the reaction TaF5(g) + 5 [Al(CH3)2Cl]2(g) → Ta(s) + 5 Al(CH3)2F(g) + 5 Al(CH3)Cl2(g) + 5 CH3(g) was studied in ωB97M-V with measured sublimation enthalpies (remark: this method missed its lab check), where its enthalpy change of the reaction at 298 K equals 14.06 eV.
Within ωB97M(2) with measured sublimation enthalpies and rev-vdW-DF2's formation energy of the solid, the reaction 2 Ni(CH2CHCH2)2(g) + 3 Al(CH3)3(g) → Ni2Al3(s) + 21/2 C2H2(g) + 13 H2(g) (remark: the same calculation in ωB97M-V missed its lab check) is found to have an enthalpy change of the reaction at 298 K of 22.92 eV.
Within ωB97M-V with measured sublimation enthalpies, the reaction MoF6(g) + 3/4 Si2Cl6(g) + 9/4 H2(g) → Mo(s) + 3/2 SiF4(g) + 9/2 HCl(g) (remark: this method missed its lab check) is found to have an enthalpy change of the reaction at 298 K of -5.16 eV.
Within ωB97M(2) with measured sublimation enthalpies and rev-vdW-DF2's formation energy of the solid, the reaction MoO2Cl2(g) + 3 SiH4(g) → MoSi2(s) + SiCl2(g) + 4 H2(g) + 2 H2O(g) (remark: the same calculation in ωB97M-V missed its lab check) is found to have an enthalpy change of the reaction at 298 K of -2.03 eV.
the reaction 1/2 [RhCl(CO)2]2(g) + 1/2 [AlCl3]2(g) + 2 H2(g) → RhAl(s) + 2 CO(g) + 4 HCl(g) was studied in ωB97M-V with measured sublimation enthalpies and rev-vdW-DF2's formation energy of the solid (remark: this method missed its lab check), where its enthalpy change of the reaction at 298 K equals 2.22 eV.
Within CCSD(T) with measured sublimation enthalpies, the reaction Ir(cod)Cp(g) + 13 (CH3)2NNH2(g) → Ir(s) + 13 CH3NCH2(g) + 13 HCN(g) + 43/2 H2(g) (cod: 1,5-cyclooctadiene) is found to have an enthalpy change of the reaction at 298 K of 15.30 eV.
Within ωB97M(2) with measured sublimation enthalpies and rev-vdW-DF2's formation energy of the solid, the net ALD reaction Ti(C<sub>6</sub>H<sub>6</sub>)<sub>2</sub>(g) + 2 SiH<sub>2</sub>Cl<sub>2</sub>(g) → TiSi<sub>2</sub>(s) + 4 HCl(g) + 2 C<sub>6</sub>H<sub>6</sub>(g) (remark: the same calculation in ωB97M-V missed its lab check) is found to have an enthalpy change of the reaction at 298 K of 1.05 eV.
Within ωB97M(2) with measured sublimation enthalpies and rev-vdW-DF2's formation energy of the solid, the reaction Co(iPr-dad)2(g) + Si2Cl6(g) → CoSi(s) + 4 CH3CHCH2(g) + SiCl2(g) + 4 HCN(g) + 4 HCl(g) (iPr-dad: 1,4-diisopropyl-1,4-diazabutadiene) (remark: the same calculation in ωB97M-V missed its lab check) is found to have an enthalpy change of the reaction at 298 K of 9.77 eV.
Within ωB97M-V with measured sublimation enthalpies, the reaction Ru(tmm)(CO)3(g) + 3 O2(g) → Ru(s) + 2 CO2(g) + 5 CO(g) + 3 H2(g) (tmm: trimethylenemethane) (remark: this method missed its lab check) is found to have an enthalpy change of the reaction at 298 K of -9.99 eV.
Within ωB97M-V with measured sublimation enthalpies and rev-vdW-DF2's formation energy of the solid, the reaction Ru(acac)3(g) + 2 SiH3Cl(g) → RuSi(s) + 3 CH3CHO(g) + 2 CH3CCH(g) + SiCl2(g) + 3 CO(g) + 7/2 H2(g) (acac: acetylacetonate) (remark: this method missed its lab check) is found to have an enthalpy change of the reaction at 298 K of 6.30 eV.
Within CCSD(T) with measured sublimation enthalpies, the reaction Rh(CH2CHCHCH2)Cp(g) + 47/2 H2O2(g) → Rh(s) + 9 CO2(g) + 29 H2O(g) is found to have an enthalpy change of the reaction at 298 K of -79.15 eV.
Within CCSD(T) with measured sublimation enthalpies and rev-vdW-DF2's formation energy of the solid, the reaction 2 NiCp2(g) + 3 SiH2Cl2(g) → Ni2Si(s) + 4 CpH(g) + 2 SiCl2(g) + 2 HCl(g) is found to have an enthalpy change of the reaction at 298 K of 2.51 eV.
Within CCSD(T) with measured sublimation enthalpies and rev-vdW-DF2's formation energy of the solid, the reaction Ni(tmeda)Cl2(g) + 2 SiH3N(CH3)2(g) → NiSi(s) + tmeda(g) + 2 CH3NCH2(g) + SiCl2(g) + 4 H2(g) (tmeda: tetramethylethylenediamine) is found to have an enthalpy change of the reaction at 298 K of 2.89 eV.
the reaction Ti(CH3)Cl3(g) + 2 [AlI3]2(g) + 13/2 H2(g) → TiAl(s) + 3 AlCl(g) + CH4(g) + 12 HI(g) was studied in ωB97M(2) with measured sublimation enthalpies and rev-vdW-DF2's formation energy of the solid (remark: the same calculation in ωB97M-V missed its lab check), where its enthalpy change of the reaction at 298 K equals 16.30 eV.
Within CCSD(T) with measured sublimation enthalpies and rev-vdW-DF2's formation energy of the solid, the reaction 3 Rh(CH2CHCH2)(CO)2(g) + 8 SiH3Cl(g) → Rh3Si4(s) + 3 CH3CHCH2(g) + 4 SiCl2(g) + 6 CO(g) + 21/2 H2(g) is found to have an enthalpy change of the reaction at 298 K of -0.30 eV.
the reaction 1/2 [Cu(iPr-amd)]2(g) + 7/2 [Al(CH3)2Cl]2(g) + 7/2 H2(g) → CuAl2(s) + Al(iPr-amd)(CH3)2(g) + 4 Al(CH3)3(g) + 7 HCl(g) (iPr-amd: N,N'-diisopropylacetamidinate) was studied in ωB97M-V with measured sublimation enthalpies and rev-vdW-DF2's formation energy of the solid (remark: this method missed its lab check), where its enthalpy change of the reaction at 298 K equals 10.78 eV.
Within ωB97M(2) with measured sublimation enthalpies and rev-vdW-DF2's formation energy of the solid, the reaction NbBr5(g) + 13/4 SiH2Cl2(g) → NbSi2(s) + 5/4 SiBr4(g) + 13/2 HCl(g) (remark: the same calculation in ωB97M-V missed its lab check) is found to have an enthalpy change of the reaction at 298 K of 2.17 eV.
the reaction 2 Ru(tmm)(CO)3(g) + 7 SiH2Cl2(g) → Ru2Si3(s) + 4 SiCl2(g) + 4 C2H2(g) + 6 CO(g) + 6 H2(g) + 6 HCl(g) (tmm: trimethylenemethane) was studied in ωB97M(2) with measured sublimation enthalpies and rev-vdW-DF2's formation energy of the solid (remark: the same calculation in ωB97M-V missed its lab check), where its enthalpy change of the reaction at 298 K equals 19.03 eV.
the reaction TaCp(CO)4(g) + 9/2 [Al(CH3)2Cl]2(g) + 5 H2(g) → Al3Ta(s) + 6 Al(CH3)3(g) + CpH(g) + 4 CO(g) + 9 HCl(g) was studied in ωB97M(2) with measured sublimation enthalpies and rev-vdW-DF2's formation energy of the solid (remark: the same calculation in ωB97M-V missed its lab check), where its enthalpy change of the reaction at 298 K equals 18.66 eV.
Within ωB97M(2) with measured sublimation enthalpies and rev-vdW-DF2's formation energy of the solid, the reaction 1/2 [NiCl2]2(g) + Si3H8(g) → NiSi2(s) + SiCl2(g) + 4 H2(g) (remark: the same calculation in ωB97M-V missed its lab check) is found to have an enthalpy change of the reaction at 298 K of -2.16 eV.
Within ωB97M-V with measured sublimation enthalpies and rev-vdW-DF2's formation energy of the solid, the reaction 3 Ir(C2H4)2Cp(g) + 5 SiH4(g) → Ir3Si5(s) + 3 CpH(g) + 6 C2H4(g) + 17/2 H2(g) (remark: this method missed its lab check) is found to have an enthalpy change of the reaction at 298 K of -5.38 eV.
the reaction Pt(CH3)2(cod)(g) + SiH2I2(g) → PtSi(s) + 4 C2H2(g) + 3 H2(g) + 2 CH3(g) + 2 I(g) (cod: 1,5-cyclooctadiene) was studied in ωB97M(2) with measured sublimation enthalpies and rev-vdW-DF2's formation energy of the solid (remark: the same calculation in ωB97M-V missed its lab check), where its enthalpy change of the reaction at 298 K equals 13.70 eV.
Within CCSD(T) with measured sublimation enthalpies and rev-vdW-DF2's formation energy of the solid, the reaction 2 Al(CH3CH(CH2)CH3)3(g) + Ir(C2H4)2Cp(g) → IrAl(s) + AlCp(g) + 6 CH3C(CH2)CH3(g) + 2 C2H4(g) + 3 H2(g) is found to have an enthalpy change of the reaction at 298 K of 2.94 eV.
the reaction ScCp3(g) + 5/2 [AlCl3]2(g) + 8 H2(g) → Al3Sc(s) + 2 AlCp(g) + CpH(g) + 15 HCl(g) was studied in ωB97M(2) with measured sublimation enthalpies and rev-vdW-DF2's formation energy of the solid (remark: the same calculation in ωB97M-V missed its lab check), where its enthalpy change of the reaction at 298 K equals 21.63 eV.